Relaxed structures from a DFT study of these cases:
- a Ga dangling bond (backed by two As and one O) with added OH near the interface of Al2O3 on Ga-terminated GaAs(001)
- a Ga dangling bond (backed by two As and one O) near the interface of Al2O3 on Ga-terminated GaAs(001)

They can include metastable forms and reference structures, such as a clean host or a free molecule. Learned potentials proposed many of the starting structures, and made any amorphous part.

A periodic cell (Al56As48Ga56H2O96), relaxed in r2SCAN:
258
Lattice="11.3358 0 0 0 11.3358 0 -0.0466 0.1965 31.2178" pbc="T T T"
Ga 8.664 8.693 0.161
Ga 2.576 8.818 0.233
Ga 8.159 2.742 0.27
O 1.719 4.077 0.254
Ga 5.789 5.506 0.326
Ga 0.131 11.25 0.313
Ga 5.263 0.468 0.494
Ga 2.855 2.899 0.987
As 9.813 4.289 1.385
As 1.258 7.15 1.475
As 7.06 7.263 1.491
As 4.098 10.05 1.71
As 9.891 10.055 1.74
As 1.33 1.327 1.919
As 6.958 1.456 1.882
As 4.362 4.44 1.955
Ga 8.453 5.733 2.918
Ga 11.211 2.958 2.994
Ga 2.686 5.836 3.04
Ga 5.602 8.598 3.008
Ga 11.287 8.527 3.052
Ga 8.441 0.035 3.199
Ga 5.69 2.961 3.333
Ga 2.774 11.337 3.3
As 9.84 7.116 4.448
As 9.836 1.553 4.512
As 1.317 4.341 4.453
As 4.153 7.218 4.469
As 6.99 9.949 4.537
As 4.191 1.5 4.616
As 7.125 4.425 4.572
As 1.311 9.914 4.588
Ga 11.244 0.086 5.917
Ga 2.722 2.935 5.941
Ga 11.255 5.737 5.907
Ga 5.578 5.79 5.9
Ga 8.43 8.522 5.913
Ga 5.61 0.065 5.987
Ga 8.46 2.94 5.978
Ga 2.77 8.564 5.981
As 4.172 4.353 7.327
As 9.835 9.984 7.323
As 1.322 1.488 7.358
As 7.025 1.511 7.369
As 9.866 4.339 7.383
As 1.333 7.143 7.36
As 6.992 7.158 7.366
As 4.175 9.993 7.387
Ga 2.745 0.071 8.786
Ga 8.439 0.066 8.756
Ga 5.571 2.921 8.763
Ga 11.246 2.897 8.788
Ga 2.764 5.748 8.768
Ga 8.409 5.73 8.78
Ga 5.591 8.582 8.796
Ga 11.257 8.587 8.768
As 4.171 1.487 10.186
As 9.83 1.467 10.208
As 1.344 4.32 10.156
As 6.986 4.319 10.209
As 4.156 7.177 10.207
As 9.82 7.171 10.177
As 1.336 9.987 10.224
As 7.025 10.007 10.179
Ga 11.268 5.749 11.547
Ga 11.259 0.077 11.647
Ga 8.367 2.846 11.622
Ga 2.724 2.897 11.572
Ga 5.581 5.772 11.617
Ga 8.413 8.586 11.611
Ga 5.608 11.404 11.596
Ga 2.751 8.573 11.676
As 9.849 4.301 12.915
As 1.348 1.514 13.048
As 4.121 4.327 12.954
As 1.303 7.108 13.047
As 6.958 7.234 13.047
As 4.227 10.014 13.048
As 9.849 9.96 13.049
As 6.953 1.447 13.106
Ga 8.45 5.742 14.254
Ga 2.855 0.146 14.438
Ga 5.433 2.921 14.42
Ga 11.226 2.959 14.416
Ga 2.743 5.675 14.443
Ga 11.284 8.571 14.49
Ga 8.394 11.295 14.486
Ga 5.526 8.592 14.601
As 6.967 4.398 15.595
As 9.83 1.464 15.789
As 9.806 7.034 15.814
As 1.56 9.939 15.773
As 1.293 4.297 15.931
As 3.979 7.154 15.91
As 4.057 1.632 16.007
As 7.059 9.944 16.092
Ga 8.198 2.854 16.915
Ga 0.161 0.137 16.954
Ga 5.673 5.848 17.033
Ga 5.777 0.393 17.22
Ga 0.12 5.966 17.319
Ga 8.216 8.027 17.355
Ga 2.224 2.679 17.601
Ga 2.644 8.559 17.689
O 6.956 1.77 17.913
H 3.868 4.631 17.944
O 0.902 7.656 17.891
O 6.674 7.148 17.975
O 1.195 1.201 18.172
O 4.809 4.573 18.189
O 11.122 10.384 18.423
O 8.68 3.689 18.457
O 4.302 8.384 18.664
O 4.77 11.187 18.679
O 9.444 8.003 18.848
Al 11.118 8.684 18.807
O 11.192 5.112 18.933
O 2.584 3.85 18.989
O 2.275 9.97 19.209
Al 7.523 2.429 19.535
Al 5.868 7.651 19.589
Al 1.079 11.285 19.553
Al 9.992 3.875 19.688
Al 3.967 9.739 19.802
Al 4.486 4.033 19.997
Al 5.206 0.756 20.083
Al 1.339 4.75 20.088
O 6.441 3.787 20.164
O 6.913 0.741 20.327
O 9.113 2.302 20.32
O 5.044 6.176 20.332
O 1.902 6.592 20.273
O 0.273 3.172 20.357
O 7.418 6.938 20.4
O 6.08 9.31 20.465
O 4.356 2.224 20.603
Al 8.948 7.699 20.587
O -0.02 8.59 20.587
Al 7.25 5.242 20.842
O 10.899 11.285 20.767
O 9.063 4.918 20.884
O 1.855 0.902 20.967
Al 3.499 6.694 21.031
O 8.758 9.374 21.119
O 3.204 4.671 21.208
O 3.788 8.474 21.188
Al 7.346 10.504 21.219
O 4.264 11.021 21.177
Al 9.746 1.134 21.36
Al 0.609 7.075 21.416
Al 0.897 2.22 21.65
Al 10.421 9.809 21.599
O 0.354 5.289 21.666
Al 3.389 1.221 21.793
O 9.93 7.136 22.063
O 8.58 0.247 22.234
Al 5.018 9.294 22.245
Al 10.024 5.26 22.403
O 10.786 1.835 22.629
O 6.82 5.251 22.566
O 2.196 2.758 22.763
O 3.551 6.543 22.909
O 6.473 10.347 22.85
Al 3.03 4.499 22.974
O 1.073 7.7 23.02
O 6.039 7.893 23.029
O 6.701 2.121 23.263
O 9.052 3.857 23.331
Al 5.414 6.199 23.305
O 10.773 9.71 23.327
O 4 0.874 23.437
Al 7.257 3.809 23.515
O 4.672 4.372 23.591
O 3.74 9.418 23.618
Al 7.671 0.361 23.762
Al 10.674 7.623 23.833
Al 2.675 7.92 23.782
Al 9.867 2.455 24.013
O 10.665 5.829 24.036
Al 7.142 8.874 24.083
O 1.51 0.715 24.263
Al 5.35 1.634 24.262
O 2.084 4.441 24.524
Al 0.394 10.697 24.476
Al 3.092 10.915 24.45
Al 1.576 2.596 24.592
O 8.256 10.197 24.567
O 8.789 7.815 24.682
O 8.778 1.401 24.852
O 11.191 3.094 24.955
O 1.772 9.724 25.031
O 5.304 6.294 25.064
O 6.432 0.512 25.213
O 6.825 4.213 25.164
Al 5.013 4.464 25.385
Al 10.875 4.804 25.407
O 4.687 2.66 25.506
O 2.344 7.196 25.46
Al 9.494 9.393 25.502
O 11.036 8.184 25.572
O 6.121 8.964 25.621
O 10.615 10.795 25.825
O 3.999 11.41 25.932
Al 2.265 5.466 25.988
Al 1.353 8.477 26.225
O 9.399 5.129 26.34
Al 5.856 7.339 26.332
Al 7.8 1.161 26.425
O 2.045 2.318 26.366
Al 5.654 10.532 26.368
Al 8.966 7.106 26.499
Al 3.719 1.744 26.6
O 3.77 4.875 26.642
Al 7.607 4.574 26.716
O 0.651 5.233 26.725
O 7.344 6.509 26.812
O 7.933 2.79 27.053
O 8.884 8.918 27.096
O 4.621 7.236 27.584
Al 10.548 11.098 27.555
O 6.685 11.499 27.617
O 9.082 0.69 27.812
Al 0.876 2.309 27.76
O 6.067 4.531 27.813
O 2.097 9.018 27.758
O 4.835 9.843 27.846
O 0.713 0.563 28.015
O 10.685 3.168 27.987
O 9.955 6.921 27.992
Al 10.408 5.178 28.102
O 4.361 1.687 28.219
Al 4.526 5.538 28.261
Al 9.027 2.659 28.44
Al 3.755 8.54 28.392
O 11.015 9.708 28.512
O 8.649 4.52 28.77
Al 9.665 8.552 28.762
Al 4.843 11.321 28.768
Al 1.434 10.358 28.914
O 1.867 2.84 29.117
O 3.073 5.36 29.148
Al 7.701 11.458 29.221
Al 6.969 4.87 29.301
O 3.033 11.295 29.29
Al 3.144 1.723 29.532
O 0.118 5.355 29.578
O 5.711 6.057 29.735
O 8.429 9.841 29.714
Al 1.727 4.574 29.796
O 8.293 1.849 29.887
O 3.523 8.476 30.072
O 6.015 11.452 30.09
H 10.776 0.954 30.396
O 9.787 7.723 30.468
O 1.181 10.143 30.702
O 6.898 4.221 30.931
O 3.938 1.969 31.062
Ga 10.863 6.257 31.137

A periodic cell (Al56As48Ga56H2O96), relaxed in r2SCAN:
258
Lattice="11.3358 0 0 0 11.3358 0 -0.0466 0.1965 31.2178" pbc="T T T"
Ga 8.659 8.693 0.168
Ga 2.574 8.816 0.234
Ga 8.155 2.74 0.272
O 1.728 4.084 0.255
Ga 5.784 5.502 0.331
Ga 0.127 11.248 0.317
Ga 5.26 0.465 0.494
Ga 2.855 2.898 0.988
As 9.81 4.285 1.388
As 1.258 7.146 1.478
As 7.058 7.258 1.494
As 4.097 10.046 1.71
As 9.89 10.051 1.745
As 1.33 1.325 1.919
As 6.957 1.449 1.882
As 4.362 4.434 1.961
Ga 8.451 5.727 2.922
Ga 11.21 2.953 2.997
Ga 2.684 5.83 3.043
Ga 5.6 8.592 3.011
Ga 11.287 8.521 3.056
Ga 8.439 0.029 3.203
Ga 5.69 2.953 3.336
Ga 2.773 11.333 3.3
As 9.84 7.109 4.45
As 9.837 1.545 4.513
As 1.317 4.334 4.455
As 4.153 7.21 4.471
As 6.989 9.942 4.538
As 4.192 1.492 4.618
As 7.125 4.417 4.575
As 1.312 9.908 4.589
Ga 11.245 0.078 5.92
Ga 2.722 2.927 5.942
Ga 11.255 5.729 5.909
Ga 5.578 5.78 5.902
Ga 8.43 8.513 5.916
Ga 5.611 0.056 5.988
Ga 8.461 2.931 5.98
Ga 2.77 8.556 5.983
As 4.174 4.342 7.33
As 9.836 9.974 7.324
As 1.325 1.478 7.36
As 7.028 1.5 7.37
As 9.869 4.328 7.384
As 1.334 7.134 7.361
As 6.994 7.147 7.367
As 4.177 9.983 7.387
Ga 2.748 0.059 8.787
Ga 8.441 0.055 8.758
Ga 5.573 2.906 8.765
Ga 11.25 2.887 8.79
Ga 2.766 5.739 8.77
Ga 8.41 5.716 8.78
Ga 5.592 8.57 8.796
Ga 11.257 8.575 8.77
As 4.179 1.467 10.188
As 9.835 1.455 10.208
As 1.349 4.31 10.158
As 6.987 4.305 10.209
As 4.157 7.167 10.209
As 9.821 7.155 10.176
As 1.339 9.975 10.223
As 7.029 9.991 10.179
Ga 11.271 5.739 11.549
Ga 8.37 2.832 11.619
Ga 2.735 2.884 11.566
Ga 5.583 5.761 11.616
Ga 8.413 8.567 11.611
Ga 5.611 11.377 11.604
Ga 11.266 11.4 11.647
Ga 2.75 8.562 11.68
As 9.85 4.29 12.91
As 1.365 1.5 13.04
As 4.126 4.315 12.951
As 9.859 9.936 13.04
As 6.963 1.423 13.101
As 1.306 7.098 13.054
As 6.955 7.22 13.052
As 4.23 9.986 13.064
Ga 8.456 5.734 14.253
Ga 2.872 0.142 14.444
Ga 5.455 2.911 14.404
Ga 11.235 2.942 14.395
Ga 2.739 5.652 14.444
Ga 11.289 8.564 14.504
Ga 8.399 11.255 14.475
Ga 5.506 8.542 14.63
As 6.975 4.388 15.588
As 9.859 1.424 15.747
As 9.801 7.028 15.824
As 1.573 9.941 15.783
As 1.27 4.298 15.919
As 4.082 1.641 15.999
As 3.938 7.109 15.957
As 7.05 9.915 16.085
Ga 8.265 2.842 16.858
Ga 0.198 0.161 16.969
Ga 5.603 5.76 17.051
Ga 5.82 0.403 17.196
Ga 0.13 5.983 17.328
Ga 8.175 7.991 17.354
Ga 2.263 2.735 17.567
Ga 2.621 8.601 17.733
O 7.048 1.738 17.875
O 0.871 7.694 17.897
O 6.641 7.092 17.965
O 1.231 1.239 18.178
O 5.123 4.334 18.276
O 8.828 3.632 18.388
O 11.143 10.409 18.441
O 4.316 8.43 18.639
H 5.995 4.081 18.676
O 4.815 11.249 18.672
Al 11.069 8.702 18.814
O 2.584 3.957 18.939
O 11.22 5.144 18.948
O 9.394 8.012 18.862
O 2.324 10.015 19.213
Al 7.668 2.346 19.495
Al 5.818 7.606 19.559
Al 1.106 11.303 19.564
Al 10.066 3.858 19.666
Al 4.045 9.804 19.778
Al 4.153 4.118 19.876
Al 5.239 0.867 20.056
O 6.701 3.708 20.124
Al 1.333 4.806 20.128
O 4.875 6.131 20.22
O 6.951 0.743 20.304
O 9.245 2.248 20.272
O 1.86 6.668 20.273
O 0.337 3.212 20.374
O 7.362 6.874 20.408
O 6.075 9.298 20.442
O 4.34 2.32 20.573
Al 8.884 7.687 20.596
O 11.286 8.599 20.588
Al 7.356 5.16 20.848
O 10.936 11.259 20.809
O 9.145 4.906 20.877
O 1.872 0.931 20.976
Al 3.441 6.778 21.029
O 8.731 9.365 21.133
O 4.318 11.1 21.144
O 3.023 4.682 21.218
O 3.802 8.526 21.169
Al 7.332 10.506 21.203
Al 9.785 1.109 21.385
Al 0.573 7.106 21.428
Al 10.398 9.794 21.615
Al 0.916 2.243 21.669
O 0.36 5.326 21.701
Al 3.416 1.253 21.775
O 9.897 7.143 22.073
O 8.582 0.25 22.234
Al 5.028 9.292 22.25
Al 10.04 5.266 22.418
O 6.804 5.221 22.54
O 10.801 1.85 22.642
O 2.189 2.768 22.805
O 6.473 10.345 22.841
O 3.534 6.58 22.889
Al 2.97 4.525 22.987
O 1.052 7.722 23.031
O 6.043 7.885 23.017
O 6.688 2.112 23.26
O 9.045 3.858 23.33
Al 5.4 6.192 23.286
O 10.743 9.704 23.348
O 3.991 0.88 23.427
Al 7.25 3.796 23.509
O 4.627 4.4 23.568
O 3.741 9.429 23.61
Al 7.666 0.361 23.759
Al 10.652 7.632 23.848
Al 2.654 7.946 23.798
Al 9.863 2.461 24.019
O 10.653 5.838 24.054
Al 7.143 8.869 24.083
O 1.501 0.711 24.28
Al 5.338 1.625 24.264
Al 3.084 10.924 24.44
O 2.049 4.463 24.546
Al 0.385 10.692 24.481
Al 1.563 2.599 24.608
O 8.244 10.201 24.574
O 8.779 7.819 24.687
O 8.771 1.404 24.85
O 11.178 3.098 24.972
O 5.292 6.298 25.047
O 1.768 9.708 25.014
O 6.424 0.513 25.213
O 6.802 4.21 25.152
Al 4.987 4.471 25.361
Al 10.871 4.811 25.423
O 4.663 2.667 25.487
O 2.335 7.201 25.471
Al 9.483 9.398 25.511
O 11.023 8.186 25.587
O 6.11 8.963 25.612
O 10.611 10.795 25.834
O 3.993 11.416 25.923
Al 2.252 5.476 26.012
Al 1.34 8.48 26.232
O 9.385 5.13 26.346
Al 5.842 7.338 26.321
Al 7.794 1.161 26.426
O 2.037 2.324 26.377
Al 5.647 10.532 26.364
Al 8.954 7.107 26.507
Al 3.711 1.749 26.598
O 3.768 4.878 26.638
Al 7.588 4.573 26.705
O 0.638 5.243 26.746
O 7.328 6.507 26.8
O 7.926 2.793 27.049
O 8.87 8.919 27.102
O 4.616 7.237 27.581
Al 10.542 11.1 27.563
O 6.678 11.499 27.616
O 9.074 0.691 27.811
Al 0.868 2.311 27.771
O 6.063 4.53 27.816
O 2.09 9.025 27.758
O 4.825 9.846 27.839
O 0.707 0.565 28.023
O 10.678 3.168 27.995
O 9.935 6.921 28.003
Al 10.394 5.18 28.115
O 4.357 1.69 28.214
Al 4.523 5.54 28.26
Al 9.017 2.662 28.441
Al 3.749 8.541 28.389
O 11.008 9.708 28.517
O 8.645 4.516 28.783
Al 9.655 8.555 28.77
Al 4.839 11.322 28.765
Al 1.429 10.361 28.919
O 1.864 2.843 29.123
O 3.057 5.371 29.13
Al 7.694 11.457 29.223
Al 6.963 4.866 29.305
O 3.029 11.298 29.289
Al 3.143 1.726 29.532
O 0.11 5.356 29.586
O 5.7 6.051 29.738
O 8.422 9.842 29.718
Al 1.722 4.58 29.797
O 8.284 1.848 29.886
O 3.517 8.478 30.068
O 6.008 11.45 30.088
H 10.767 0.949 30.401
O 9.784 7.726 30.476
O 1.178 10.143 30.705
O 6.891 4.217 30.935
O 3.939 1.969 31.061
Ga 10.858 6.259 31.145

A periodic cell (Al56As48Ga56H2O96), relaxed in r2SCAN:
258
Lattice="11.3358 0 0 0 11.3358 0 -0.0466 0.1965 31.2178" pbc="T T T"
O 1.72 4.079 0.25
Ga 8.664 8.698 0.156
Ga 2.575 8.822 0.228
Ga 8.16 2.744 0.261
Ga 5.791 5.507 0.32
Ga 0.13 11.253 0.31
Ga 5.265 0.47 0.486
Ga 2.858 2.901 0.981
As 9.815 4.29 1.379
As 1.261 7.152 1.469
As 7.062 7.264 1.485
As 4.102 10.052 1.703
As 9.892 10.056 1.736
As 1.334 1.329 1.914
As 6.962 1.456 1.873
As 4.365 4.44 1.949
Ga 8.456 5.734 2.912
Ga 11.215 2.96 2.988
Ga 2.689 5.837 3.034
Ga 11.291 8.528 3.047
Ga 5.605 8.599 3.002
Ga 8.444 0.037 3.195
Ga 5.694 2.961 3.326
Ga 2.779 11.339 3.294
As 1.322 4.342 4.448
As 9.845 7.117 4.442
As 9.841 1.554 4.506
As 4.157 7.218 4.463
As 6.994 9.95 4.531
As 4.197 1.5 4.61
As 7.129 4.425 4.565
As 1.316 9.914 4.582
Ga 11.25 0.087 5.911
Ga 2.728 2.935 5.935
Ga 11.26 5.739 5.902
Ga 5.584 5.789 5.894
Ga 8.435 8.523 5.908
Ga 5.615 0.066 5.981
Ga 8.465 2.941 5.973
Ga 2.775 8.564 5.976
As 4.18 4.351 7.322
As 9.842 9.983 7.317
As 1.329 1.487 7.352
As 7.031 1.512 7.363
As 9.873 4.34 7.377
As 1.339 7.143 7.355
As 6.999 7.156 7.36
As 4.181 9.992 7.38
Ga 8.447 0.067 8.748
Ga 2.752 0.07 8.782
Ga 5.578 2.919 8.762
Ga 11.255 2.898 8.781
Ga 2.773 5.749 8.761
Ga 8.417 5.729 8.776
Ga 5.598 8.58 8.788
Ga 11.263 8.587 8.765
As 1.355 4.32 10.148
As 4.18 1.48 10.184
As 9.84 1.466 10.2
As 6.995 4.319 10.206
As 4.163 7.177 10.201
As 9.827 7.17 10.174
As 1.344 9.987 10.22
As 7.034 10.004 10.168
Ga 11.283 5.751 11.541
Ga 11.267 0.079 11.642
Ga 8.381 2.846 11.615
Ga 2.733 2.895 11.564
Ga 5.589 5.774 11.611
Ga 8.418 8.588 11.606
Ga 5.617 11.39 11.593
Ga 2.757 8.572 11.673
As 4.13 4.326 12.942
As 9.868 4.3 12.906
As 1.355 1.516 13.043
As 1.314 7.108 13.048
As 6.961 7.242 13.045
As 9.861 9.958 13.044
As 6.971 1.434 13.091
As 4.238 10 13.052
Ga 8.479 5.762 14.228
Ga 2.865 0.145 14.424
Ga 5.457 2.914 14.389
Ga 11.239 2.962 14.421
Ga 2.751 5.664 14.441
Ga 11.293 8.575 14.493
Ga 8.404 11.284 14.484
Ga 5.515 8.569 14.628
As 6.994 4.405 15.544
As 9.844 1.456 15.787
As 9.813 7.04 15.816
As 1.571 9.952 15.772
As 1.302 4.305 15.933
As 3.956 7.126 15.941
As 4.067 1.646 15.977
As 7.061 9.945 16.096
Ga 8.239 2.884 16.891
Ga 0.204 0.172 16.966
Ga 5.636 5.777 17.018
Ga 5.782 0.415 17.194
Ga 0.139 5.981 17.32
Ga 8.193 8.005 17.349
Ga 2.293 2.747 17.608
Ga 2.623 8.595 17.708
O 6.905 1.87 17.897
H 5.672 3.563 17.909
O 6.657 7.104 17.944
O 0.879 7.687 17.89
O 5.048 4.281 18.105
O 1.246 1.235 18.177
O 8.728 3.697 18.436
O 11.147 10.403 18.424
O 4.323 8.435 18.602
O 4.786 11.232 18.661
Al 11.082 8.7 18.809
O 11.222 5.117 18.928
O 9.408 8.003 18.861
O 2.642 3.92 19.001
O 2.312 9.991 19.21
Al 7.564 2.433 19.54
Al 5.812 7.621 19.526
Al 1.104 11.296 19.555
Al 10.033 3.879 19.674
Al 4.029 9.773 19.768
Al 4.354 4.107 19.888
Al 5.221 0.814 20.061
Al 1.359 4.774 20.109
O 4.891 6.091 20.106
O 6.516 3.749 20.201
O 6.935 0.749 20.291
O 9.166 2.296 20.29
O 1.876 6.63 20.261
O 0.312 3.19 20.359
O 7.338 6.904 20.403
O 6.087 9.313 20.415
O 4.341 2.263 20.576
Al 8.876 7.687 20.591
O -0.025 8.606 20.581
Al 7.294 5.193 20.842
O 10.909 11.279 20.773
O 9.095 4.931 20.867
O 1.862 0.905 20.978
Al 3.47 6.691 21.007
O 3.851 8.453 21.132
O 8.739 9.369 21.118
O 3.127 4.696 21.227
Al 7.338 10.51 21.19
O 4.296 11.047 21.15
Al 9.76 1.131 21.356
Al 0.589 7.094 21.406
Al 10.405 9.805 21.594
Al 0.908 2.228 21.656
O 0.347 5.311 21.668
Al 3.408 1.233 21.77
O 9.901 7.148 22.056
O 8.576 0.255 22.217
Al 5.031 9.286 22.226
Al 10.027 5.272 22.401
O 10.789 1.847 22.625
O 6.802 5.256 22.552
O 2.192 2.765 22.78
O 6.475 10.345 22.828
O 3.566 6.569 22.89
Al 3.013 4.501 22.984
O 1.065 7.708 23.011
O 6.045 7.892 23.022
O 6.693 2.122 23.254
O 9.041 3.865 23.314
Al 5.409 6.204 23.319
O 10.758 9.707 23.326
O 3.999 0.879 23.42
Al 7.243 3.811 23.501
O 4.656 4.388 23.596
O 3.731 9.425 23.577
Al 7.668 0.366 23.746
Al 10.664 7.636 23.827
Al 2.667 7.931 23.774
Al 9.86 2.467 24.002
O 10.657 5.841 24.033
Al 7.145 8.878 24.076
O 1.505 0.715 24.26
Al 5.343 1.635 24.256
Al 3.089 10.92 24.426
O 2.066 4.454 24.53
Al 0.391 10.696 24.466
Al 1.566 2.599 24.591
O 8.252 10.206 24.559
O 8.784 7.824 24.678
O 8.774 1.408 24.839
O 11.181 3.102 24.95
O 1.774 9.718 25.008
O 5.301 6.3 25.072
O 6.428 0.514 25.202
O 6.821 4.218 25.154
Al 5.009 4.467 25.389
Al 10.877 4.815 25.402
O 4.681 2.662 25.5
O 2.343 7.201 25.453
Al 9.49 9.401 25.496
O 11.032 8.189 25.568
O 6.118 8.969 25.611
O 10.617 10.798 25.819
O 3.995 11.41 25.913
Al 2.261 5.475 25.992
Al 1.351 8.482 26.215
O 9.398 5.137 26.332
Al 5.858 7.348 26.334
Al 7.798 1.166 26.413
O 2.039 2.321 26.361
Al 5.651 10.538 26.357
Al 8.968 7.113 26.494
Al 3.712 1.742 26.59
O 3.764 4.878 26.642
Al 7.606 4.58 26.705
O 0.646 5.244 26.726
O 7.345 6.517 26.809
O 7.932 2.795 27.041
O 8.883 8.926 27.09
Al 10.547 11.101 27.549
O 4.62 7.242 27.582
O 6.684 11.504 27.606
O 2.094 9.026 27.747
O 9.081 0.694 27.801
Al 0.874 2.313 27.758
O 6.065 4.537 27.801
O 4.83 9.85 27.834
O 0.711 0.568 28.012
O 10.684 3.173 27.982
O 9.953 6.928 27.988
Al 10.407 5.185 28.097
O 4.357 1.687 28.207
Al 4.523 5.544 28.258
Al 9.025 2.664 28.429
Al 3.751 8.548 28.383
O 11.014 9.713 28.508
O 8.647 4.523 28.76
Al 9.664 8.559 28.758
Al 4.841 11.324 28.761
Al 1.431 10.363 28.91
O 1.867 2.845 29.111
O 3.069 5.369 29.144
Al 7.7 11.462 29.211
Al 6.967 4.872 29.291
O 3.031 11.298 29.285
Al 3.143 1.726 29.525
O 0.115 5.358 29.574
O 5.708 6.057 29.729
O 8.428 9.846 29.708
Al 1.725 4.578 29.793
O 8.292 1.853 29.876
O 3.519 8.485 30.063
O 6.014 11.455 30.08
H 10.771 0.958 30.397
O 9.788 7.728 30.464
O 1.179 10.147 30.697
O 6.899 4.223 30.921
O 3.941 1.972 31.053
Ga 10.862 6.262 31.132
